Re_Hf-doped HfS2 (P-3m1) at 11.1% site fraction, 1.7×10²¹ Re/cm³, layered bulk, neutral dopants in a periodic supercell, undoped r2SCAN+rVV10 lattice parameters, without SOC / LAK on r²SCAN+rVV10 geometries (remark: not checked against measurements) / rhenium character of the conduction band edge: 17 % / spin splitting at the bottom of the conduction band (E_minority − E_majority): -0.334 eV
monoclinic β polymorph of Ga2O3 (C2/m) with Ga-site Re doping (site fraction 8.33%, dopant density 3.2×10²¹/cm³), neutral dopants periodically arranged on sites with 6-fold oxygen coordination, undoped lattice constants from r2SCAN, SOC omitted / LAK on r²SCAN geometries (remark: not checked against measurements; dopant states pin the Fermi level, so the carrier count is an estimate) / rhenium character of the conduction band edge: 10 % / spin splitting at the bottom of the conduction band (E_minority − E_majority): -0.026 eV